Simulation summary

Within r²SCAN+D4, cadmium hydroxide (Cd(OH)$_2$) (P31m) is found to have a density of 4.87 g/cm³ and an energy above competing phases of 40 meV/atom. In the lab, Cd(OH)2 (hexagonal, P-3m1) shows a density of 4.79 g/cm³.
Within DFT-HSE06, Cs3ScSiS5 (C2/m) is found to have a formation energy of -1.45 eV/atom.